* SnTl2S2 [P21/c, No. 14]: r2SCAN+rVV10 number of 6s electrons per thallium atom in filled states 1.8, mean energy of the filled thallium 6s states measured from the valence band edge -5.08 eV, number of 6p electrons per thallium atom in filled states 1.1, number of 5s electrons per tin atom in filled states 1.6, mean energy of the filled tin 5s states measured from the valence band edge -6.08 eV, number of 5p electrons per tin atom in filled states 1.8
* GaBa2Si [P21/m, No. 11]: DFT-r2SCAN number of 3p electrons per silicon atom in filled states 3.6, band center ε_3p − EF of occupied Si states -1.71 eV
* antiperovskite CuCo3N: DFT-r2SCAN number of 3d electrons per cobalt atom in filled states 7.7, band center ε_3d − EF of occupied Co states -2.82 eV, number of 3d electrons per copper atom in filled states 9.8, band center ε_3d − EF of occupied Cu states -2.89 eV, number of 2p electrons per nitrogen atom in filled states 4.4, band center ε_2p − EF of occupied N states -7.29 eV
* Pt9CuSb2 [P4/mmm]: DFT-r2SCAN number of 5d electrons per platinum atom in filled states 9.0, band center ε_5d − EF of occupied Pt states -3.47 eV, number of 3d electrons per copper atom in filled states 9.8, band center ε_3d − EF of occupied Cu states -1.97 eV, number of 5s electrons per antimony atom in filled states 1.7, band center ε_5s − EF of occupied Sb states -10.25 eV